In the lab, CaO2 (I4/mmm) shows a formation enthalpy of -652.7 kJ/mol (298 K). SevenNet-0 (machine-learned potential) gives CaO2 (No. 33) an E_form of -1.9 eV/atom.
r2SCAN predicts that Al7As3Sb4 (R3) has an E_form of -0.4 eV/atom.
r2SCAN gives CsPZn (No. 187) an E_form of -0.5 eV/atom.
PBEsol gives Ge2Ir2Np (No. 139) an E_form of -0.3 eV/atom.